Calculated properties

DFT-LDA predicts that YScIn2N4 (space group P4mm, No. 99) (remark: doubtful: it includes the strain energy of another functional's geometry) has a heat of formation of -1.28 eV per atom. rVV10 gives InSbTe2Se (space group P21/m, No. 11) a heat of formation of -0.10 eV per atom. GGA-PBEsol predicts that ordered Zn0.5Hg0.5O (space group C2/c, No. 15) has a heat of formation of -0.84 eV per atom. GGA-PBEsol gives Ti4Ni4In2SbAs (space group I-4) a heat of formation of -0.54 eV per atom. DFT-LDA gives Sr2Y2CuAgSe6 (space group Amm2, No. 38) (remark: doubtful: it includes the strain energy of another functional's geometry) a heat of formation of -1.56 eV per atom. r2SCAN meta-GGA gives Mg2Ir2P (space group P4/mbm, No. 127) a heat of formation of -0.49 eV per atom. DFT-LDA predicts that V2Ir3Ga (space group P4/mmm, No. 123) (remark: doubtful: it includes the strain energy of another functional's geometry) has a heat of formation of -0.48 eV per atom. rSCAN gives GaAlTe3 (space group Cmc21) (remark: doubtful: it includes the strain energy of another functional's geometry) a heat of formation of -0.44 eV per atom.